Computed values

According to DD-r²SCANH with spin-orbit coupling, RuAsP (Pmn2_1, orthorhombic) has an excess of the least direct gap over the band gap by DD-r2SCANH of 0.52 eV. According to DD-r²SCANH with spin-orbit coupling, scandium oxyiodide (P4/nmm, tetragonal) has an excess of the least direct gap over the band gap by DD-r2SCANH of 0.40 eV. According to DD-r²SCANH with spin-orbit coupling, Hg2Ge2O5 (C2, monoclinic) has an excess of the least direct gap over the band gap by DD-r2SCANH of 0.34 eV. At the DD-r²SCANH with spin-orbit coupling level, AlHfF7 (Cmme) shows an excess of the least direct gap over the band gap by DD-r2SCANH of 0.17 eV. According to DD-r²SCANH with spin-orbit coupling, barium antimonate (P-31m, trigonal) has an excess of the least direct gap over the band gap by DD-r2SCANH of 0.07 eV. According to DD-r²SCANH with spin-orbit coupling, Th2PON (Amm2, orthorhombic) has an excess of the least direct gap over the band gap by DD-r2SCANH of 0.00 eV. According to DD-r²SCANH with spin-orbit coupling, Na2PtS2 (C2/m, monoclinic) has an excess of the least direct gap over the band gap by DD-r2SCANH of 0.70 eV. According to DD-r²SCANH with spin-orbit coupling, AcBr2F (P6_3/mmc, hexagonal) has an excess of the least direct gap over the band gap by DD-r2SCANH of 0.00 eV. According to DD-r²SCANH with spin-orbit coupling, lead orthosilicate (Cm, monoclinic) has an excess of the least direct gap over the band gap by DD-r2SCANH of 0.02 eV. According to DD-r²SCANH with spin-orbit coupling, Cs2NaAlH6 (Fm-3m, cubic) has an excess of the least direct gap over the band gap by DD-r2SCANH of 0.46 eV. At the DD-r²SCANH with spin-orbit coupling level, ilmenite-type zinc metasilicate shows an excess of the least direct gap over the band gap by DD-r2SCANH of 0.21 eV. At the DD-r²SCANH with spin-orbit coupling level, Rb2LiTeI (P4/nmm, tetragonal) shows an excess of the least direct gap over the band gap by DD-r2SCANH of 0.00 eV. According to DD-r²SCANH with spin-orbit coupling, gamma-tellurium dioxide has an excess of the least direct gap over the band gap by DD-r2SCANH of 0.22 eV. At the DD-r²SCANH with spin-orbit coupling level, NaLiZnS2 (P3m1, trigonal) shows an excess of the least direct gap over the band gap by DD-r2SCANH of 0.00 eV. At the DD-r²SCANH with spin-orbit coupling level, CsSbF4 (P21) shows an excess of the least direct gap over the band gap by DD-r2SCANH of 0.04 eV. According to DD-r²SCANH with spin-orbit coupling, Rb2S5 (C2) has an excess of the least direct gap over the band gap by DD-r2SCANH of 0.13 eV.